low-cristobalite SiO2(101) carrying 4.9 single (non-geminal) silanols per nm², reaction Ru(tmm)(CO)3 → Ru(tmm)(CO)2* + CO (Ru(tmm)(CO)3 = tricarbonyl(trimethylenemethane)ruthenium) at a full inhibitor layer of (dimethylamino)trimethylsilane (bound by SiMe3(NMe2) + H* → SiC3H9* + C2H7N; 2.5 per nm²), less one molecule per cell,, lateral cell area: 1.63 nm² / r2SCAN+rVV10 / Ru–O distance of the forming or breaking bond in the activated complex 2.61 Å / Ru–C distance of the forming or breaking bond in the activated complex 2.84 Å